Computed values

Q: What does r2SCAN+rVV10 give for the band of the rock of NH2 bonded to Hf (mixed with the Hf-N stretch of NH2 bonded to Hf; 2 modes per cell) at the reacting site after the step O-HfBr3* + NH3 → O-HfBr2(NH2)* + HBr (earlier: HfBr4 binds at O-H and loses Br as HBr) on α-cristobalite SiO2(101) with 4.9 single silanols per nm² (1.6 nm² cell) (remark: the product may have lower forms; less sure, as it couples to atoms that were held)?
A: The weight of the assigned motion in the band is 38 %.